Formula; Space group; Functional; Spin polarization near the Fermi level [%]; Maximum spin magnetic moment on a single atom [μB]
potassium silver cobalt fluoride (K2AgCoF6); Fm-3m; r2SCAN; -68.55; 2.945